Simulation summary

| crystal | system | theory | remark | E_rel of the parent crystal (reference: bulk monoclinic P21/c) [meV per cation] |
|---|---|---|---|---|
| a free-standing (111) film of 5 cation layers cut from polar orthorhombic (Pca21) HfO2 | polar axis c, with 3 HCl taken up on each face per 45 Å² cell | LDA on r2SCAN+rVV10 geometries | not checked against measurements | 48.6 |
| unsupported 6-cation-layer (101) slab cleaved from ferroelectric o-ZrO2 (Pca21) | polar axis along c, clean surfaces | r2SCAN on r2SCAN+rVV10 geometries | not checked against measurements | 50.0 |
| t-Hf0.5Zr0.5O2 (110) slab in vacuum (P42/nmc, 6 cation layers) | orientation given in the axes of a 3.6 × 3.6 × 5.2 Å cell, Hf planes alternating with Zr planes, both faces clean | HSE06 on r2SCAN+rVV10 geometries | not checked against measurements | 124.8 |